First-principles data

1. α-cristobalite SiO2(101) with 4.9 single silanols per nm², band of the C-C stretch of CH bonded to two C and Hf (mixed with the bend of CH bonded to two C and Hf; the higher in wavenumber of 2 such; 4 modes per cell) at the reacting site before the step O-Hf(C5H5)2Cl* + H2O → O-Hf(C5H5)2(OH)* + HCl (earlier: HfCp2Cl2 binds at O-H and loses Cl as HCl), 1.6 nm² cell: GGA-PBEsol mean length of the stretching bonds 1.418 Å